Q: What does harmonic transition-state theory on optB88-vdW//rev-vdW-DF2 give for the elementary step cyclo[C(CH2CH2)CHCHCHCHCH]* + O* -> cyclo[C(CHCH2)CHCHCHCHCH]* + OH* on the Ru(10-15) surface (remark: the same calculation in rev-vdW-DF2 missed its lab check on barriers; a lower path, on which other bonds change too, may exist)?
A: The log10(kf/s⁻¹) at 200 °C, per site at unit coverages is -3.1, the log10(kf/s⁻¹) at 300 °C, per site at unit coverages is -0.3, the log10(kf/s⁻¹) at 400 °C, per site at unit coverages is 1.6 and the log10 of the reverse rate constant in s⁻¹ at 300 °C, per site at unit coverages is -3.4.

Task: estimate the harmonic transition-state theory on RPBE//rev-vdW-DF2 result for MoF6* dissociation to MoF5* + F* on F/Mo(110) with an initial coverage of 7.1 F atoms/nm² (supercell area of 1.12 nm²) (remark: the layer rearranges into a higher form than its reference, and a lower one may exist; an adsorbed state may be short-lived; no saddle, as the path falls straight to the products; further bonds break past the saddle).
Answer: log10(kf/s⁻¹) at 200 °C 3.0, log10(kf/s⁻¹) at 300 °C 4.3 and log10(kf/s⁻¹) at 400 °C 5.2